Simulation summary

We ran DFT (r2SCAN) on Y2NiIr intermetallic (Fm-3m, no. 225) and found that its magnetization M is 0.00 μ_B/atom.

When cesium indium titanium oxide (CsInTi2O6) (P-1, no. 2) is calculated with r²SCAN+rVV10, the magnetization M is 0.00 μ_B/atom.

We ran HSE (33% exact exchange) defect energies in mass action on a crystal of GaSb grown at anion share 0.45 and a temperature of 525 °C, with cadmium doping of 10^19 per cm³ (remark: in holes, at the solubility limit) and found that its doping limit in cm⁻³ (log10) is 19.69.

When CaMnCuP2 (P3m1) is calculated with r²SCAN+rVV10, the theoretical band gap is 0.00 eV.

When dilute Tl in Cu (250 °C) is calculated with VASP (PBE), the solute-vacancy binding energy Eb is 0.387 eV, the lattice relaxation volume of the solute is 13.7 Å³, the activation energy Q for solute diffusion is 1.45 eV and the base-10 logarithm of the solute diffusivity D in cm²/s is -16.08.

When the Si–O–Si(NH) dimer terminated by H3C on the left and SH on the right is calculated with r²SCAN ΔSCF with a full core hole, the nitrogen 1s binding-energy shift ΔEB is -0.91 eV and the Si 2p XPS shift of the right-hand atom is 1.76 eV.

When boron-doped diamond (C) with [B] = 10^20.27 cm⁻³ grown at 1700 °C is calculated with HSE06 (33% exact exchange in cubic BN) defect energies in mass action (remark: an upper limit), the log₁₀(compensating charge density/cm⁻³) is 12.

We ran VASP (r²SCAN) on Si with 4×10¹⁴ cm⁻³ B at +0.45% strain (remark: the next with an even envelope) and found that its energy gap to the next level is 25.8 meV.

We ran optB86b-vdW on GaAlPSe (R-3m) and found that its theoretical Eg^dir is 1.15 eV.

When interstitial H in Ni3Ga2Al (Cmcm) is calculated with DFT (r2SCAN), the single-atom hydrogen binding energy in the host is -0.85 eV, the volume change on inserting one H atom is 3.7 Å³ and the Δμ_tot of the cell upon incorporation of a single H atom is 0.00 μ_B.

We ran DFT (r2SCAN) on H(i) in EuPdCd intermetallic (Pnma, no. 62) and found that its single-atom hydrogen binding energy in the host is 0.20 eV, its volume change on inserting one H atom is 3.6 Å³ and its Δμ_tot of the cell upon incorporation of a single H atom is 0.07 μ_B.

When lithium orthothiosilicate (Li4SiS4) (Pnma, no. 62) is calculated with hybrid DFT (HSE06), the theoretical Eg^dir is 4.37 eV.

When potassium beryllium oxide (K2BeO2) (P2_1/c, no. 14) is calculated with evGW0 from r²SCAN, the lowest direct quasiparticle bandgap at the evGW₀ level is 6.45 eV.

We ran r²SCAN+rVV10, against HSE06's band edges on P(S) in rubidium scandium sulfide (RbScS2) (R-3m, no. 166) and found that its acceptor transition level relative to the valence band maximum is 1.07 eV and its depth of the deepest CTL from the closest band edge is 1.07 eV.

When PbCuOBr (P4/nmm, no. 129) is calculated with HSE06+D3, the theoretical Eg^dir is 1.96 eV, the density is 7.52 g/cm3 and the E_compound − E_competing phases is 126 meV per atom.

We ran our DFT code (PBE) on the GaN channel at −2.4% strain with indium in plane 3, beneath six aluminum nitride monolayers topped with TaC (remark: planes in order from the GaN) and found that its sheet carrier density is 3.22 10¹²/cm², its minimum intralayer buckling δ_min of the nitride planes is 0.62 Å, its 2D electron gas depth is 6.06 Å and its subband level spacing ΔE_sub is 1.11 eV.